RbNaZn2Br6 (space group C2/c) by r2SCAN+rVV10 shifted to the HSE06 gap → direct absorption edge (α = 1 μm⁻¹) 4.75 eV, calculated onset–gap separation (E_onset − E_gap) 0.07 eV, direct absorption edge (α = 10 μm⁻¹) 5.50 eV, absorption coefficient at 589 nm from direct transitions 0.00 per μm, photovoltaic efficiency limit of a 0.5 μm film from direct optical transitions 0.0 %
YAl2N3 (space group Cmc21) by r2SCAN shifted to the HSE06 gap → direct absorption edge (α = 1 μm⁻¹) 3.85 eV, calculated onset–gap separation (E_onset − E_gap) 0.46 eV, direct absorption edge (α = 10 μm⁻¹) 4.98 eV, absorption coefficient at 589 nm from direct transitions 0.00 per μm, photovoltaic efficiency limit of a 0.5 μm film from direct optical transitions 0.5 %
Na3Y3HfS8 (space group R-3m) by r2SCAN shifted to the HSE06 gap → direct absorption edge (α = 1 μm⁻¹) 3.30 eV, calculated onset–gap separation (E_onset − E_gap) 0.39 eV, direct absorption edge (α = 10 μm⁻¹) 3.85 eV, absorption coefficient at 589 nm from direct transitions 0.00 per μm, photovoltaic efficiency limit of a 0.5 μm film from direct optical transitions 2.4 %
GaTaO4 (gallium tantalate) (space group C2/m) by r2SCAN shifted to the HSE06 gap → direct absorption edge (α = 1 μm⁻¹) 6.25 eV, calculated onset–gap separation (E_onset − E_gap) 0.42 eV, direct absorption edge (α = 10 μm⁻¹) 6.36 eV, absorption coefficient at 589 nm from direct transitions 0.00 per μm, photovoltaic efficiency limit of a 0.5 μm film from direct optical transitions 0.0 %
CsRb2ScCl6 (space group P21/c) by r2SCAN+rVV10 shifted to the HSE06 gap → direct absorption edge (α = 1 μm⁻¹) 5.81 eV, calculated onset–gap separation (E_onset − E_gap) 0.14 eV, direct absorption edge (α = 10 μm⁻¹) 6.02 eV, absorption coefficient at 589 nm from direct transitions 0.00 per μm, photovoltaic efficiency limit of a 0.5 μm film from direct optical transitions 0.0 %
CsC4O3SF9 (space group P21) by r2SCAN+rVV10 shifted to the HSE06 gap → direct absorption edge (α = 1 μm⁻¹) 7.83 eV, calculated onset–gap separation (E_onset − E_gap) 0.25 eV, direct absorption edge (α = 10 μm⁻¹) 8.21 eV, absorption coefficient at 589 nm from direct transitions 0.00 per μm, photovoltaic efficiency limit of a 0.5 μm film from direct optical transitions 0.0 %
K3Cd2SbO6 (space group C2/m) by r2SCAN shifted to the HSE06 gap → direct absorption edge (α = 1 μm⁻¹) 4.15 eV, calculated onset–gap separation (E_onset − E_gap) 0.82 eV, direct absorption edge (α = 10 μm⁻¹) 4.70 eV, absorption coefficient at 589 nm from direct transitions 0.00 per μm, photovoltaic efficiency limit of a 0.5 μm film from direct optical transitions 0.3 %
Rb8Fe2O7 (space group P21/c) by r2SCAN+U shifted to the HSE06 gap → direct absorption edge (α = 1 μm⁻¹) 3.03 eV, calculated onset–gap separation (E_onset − E_gap) 0.13 eV, direct absorption edge (α = 10 μm⁻¹) 4.40 eV, absorption coefficient at 589 nm from direct transitions 0.00 per μm, photovoltaic efficiency limit of a 0.5 μm film from direct optical transitions 4.0 %
NaCrTiO4 (space group Imma) by r2SCAN+U shifted to the HSE06 gap → direct absorption edge (α = 1 μm⁻¹) 3.78 eV, calculated onset–gap separation (E_onset − E_gap) 0.37 eV, direct absorption edge (α = 10 μm⁻¹) 4.78 eV, absorption coefficient at 589 nm from direct transitions 0.00 per μm, photovoltaic efficiency limit of a 0.5 μm film from direct optical transitions 0.6 %
Ca3SiO5 (tricalcium silicate) (space group P63mc) by r2SCAN shifted to the HSE06 gap → direct absorption edge (α = 1 μm⁻¹) 5.70 eV, calculated onset–gap separation (E_onset − E_gap) 1.34 eV, direct absorption edge (α = 10 μm⁻¹) 7.17 eV, absorption coefficient at 589 nm from direct transitions 0.00 per μm, photovoltaic efficiency limit of a 0.5 μm film from direct optical transitions 0.0 %
Ca3Al2N4 (space group P212121) by r2SCAN shifted to the HSE06 gap → direct absorption edge (α = 1 μm⁻¹) 3.59 eV, calculated onset–gap separation (E_onset − E_gap) 0.24 eV, direct absorption edge (α = 10 μm⁻¹) 3.96 eV, absorption coefficient at 589 nm from direct transitions 0.00 per μm, photovoltaic efficiency limit of a 0.5 μm film from direct optical transitions 1.0 %
NaTlSr2Br6 (space group R3) by r2SCAN+rVV10 shifted to the HSE06 gap → direct absorption edge (α = 1 μm⁻¹) 4.91 eV, calculated onset–gap separation (E_onset − E_gap) 0.03 eV, direct absorption edge (α = 10 μm⁻¹) 5.35 eV, absorption coefficient at 589 nm from direct transitions 0.00 per μm, photovoltaic efficiency limit of a 0.5 μm film from direct optical transitions 0.0 %
Cs5Cu3I2Cl6 (space group Cmcm) by r2SCAN+rVV10 shifted to the HSE06 gap → direct absorption edge (α = 1 μm⁻¹) 3.92 eV, calculated onset–gap separation (E_onset − E_gap) 0.10 eV, direct absorption edge (α = 10 μm⁻¹) 4.37 eV, absorption coefficient at 589 nm from direct transitions 0.00 per μm, photovoltaic efficiency limit of a 0.5 μm film from direct optical transitions 0.1 %
Rb4AgF5 (space group I4) by r2SCAN shifted to the HSE06 gap → direct absorption edge (α = 1 μm⁻¹) 5.66 eV, calculated onset–gap separation (E_onset − E_gap) 0.91 eV, direct absorption edge (α = 10 μm⁻¹) 7.43 eV, absorption coefficient at 589 nm from direct transitions 0.00 per μm, photovoltaic efficiency limit of a 0.5 μm film from direct optical transitions 0.0 %
KAuH2F8 (space group C2/m) by r2SCAN shifted to the HSE06 gap → direct absorption edge (α = 1 μm⁻¹) 4.67 eV, calculated onset–gap separation (E_onset − E_gap) 0.30 eV, direct absorption edge (α = 10 μm⁻¹) 4.83 eV, absorption coefficient at 589 nm from direct transitions 0.00 per μm, photovoltaic efficiency limit of a 0.5 μm film from direct optical transitions 0.0 %
CaSnVO5 (space group C2/c) by r2SCAN+U shifted to the HSE06 gap → direct absorption edge (α = 1 μm⁻¹) 2.92 eV, calculated onset–gap separation (E_onset − E_gap) 0.08 eV, direct absorption edge (α = 10 μm⁻¹) 3.74 eV, absorption coefficient at 589 nm from direct transitions 0.00 per μm, photovoltaic efficiency limit of a 0.5 μm film from direct optical transitions 3.6 %